First-principles data

At the TASK level, the Al_Si substitutional defect near the SiO2/Al0.25Ga0.75N interface, polar-face model (5.9 Å into the amorphous SiO2 from interface 1, the metal face, (0001), of Al0.25Ga0.75N against SiO2, at a site bonded to 4 O) (remark: one site in one model; involves a charge at which the stack's own anions bond to each other; the same calculation in HSE06 missed its lab check) shows an effective correlation energy U (negative for negative-U behavior), charge state 0 of 1.01 eV.
At the r2SCAN+rVV10//rev-vdW-DF2 level, the reaction AlH2(Me-amd)* → AlH2* + Me-amd* on Al-terminated Ni2Al3(10-11) (Me-amd: N,N'-dimethylacetamidinate) (remark: the same calculation in rev-vdW-DF2 missed its lab check; the barrier may be far too high, as the path may not begin at the reactant's lowest pose; no saddle, as the path falls straight to the products) shows an Ea along the proposed path (from the adsorbed reactant) of 0.60 eV and a top of the proposed energy profile, with the gas-phase reactant as the zero of energy of -2.55 eV.